First-principles data

[PBEsol ΔSCF on r2SCAN geometries] zinc-blende InP [F-43m], Sn on In's site next to interstitial H, charge 0, atom: P with 1 H at 1.44 Å, 3 In at 2.55 Å and 1 Sn at 3.11 Å, 1.4 Å from the defect (remark: such values missed their lab check, which had only other elements; one k-point can split like atoms by about 0.3 eV): E_B(P 2p) − E_B(P 2p, perfect crystal) = 0.21 eV